Within r2SCANh, pyrochlore Cd2Re2O7 is found to have a Re spin moment of 0.97 μ_B.